crystal  symmetry  case  functional  remark  ionization energy (G0W0) [eV]  G0W0 electron affinity of the most stable surface [eV]
CsKSe2  Pmc21  (011) surface  band alignment in G0W0 (on r2SCAN's bands)  -  3.58  0.44
Zn7BiO3F13  P-1  (4-10) surface  band alignment in G0W0 (on r2SCAN's bands)  about 0.6 eV less on a face of like energy  9.49  6.65